Calculated properties

r²SCAN gives In2ZrF6 in C2/m (uniaxial [100] strain of -2%) a lowest optical phonon at the zone centre (negative if imaginary) of 10.24 cm⁻¹ and a long-wavelength refractive index (mean over directions) of 1.792.
GGA-PBEsol gives Cu2ScAlSe4 in I-42m a bulk modulus of 70 GPa.
LDA (VWN) predicts that ZrPtGe in F-43m has a hole mass (harmonic mean over directions) of 0.374 m_e.
HSE predicts that GdZnAsO in R-3m has a net moment of 1.75 μB per atom.
HSE predicts that Si3CO8 in C2 has a theoretical band gap of 7.94 eV.
GGA-PBEsol gives La2Sc3In2N7 in R3m a bulk modulus of 169 GPa.
r²SCAN gives SrVNO2 in Ima2 an energy of formation of -2.31 eV per atom.
HSE03 predicts that BaCu2S2 in I41/amd has a theoretical band gap of 2.51 eV. Measurements on BaCu2S2 (α, Pnma) find a band gap of 2.3 eV.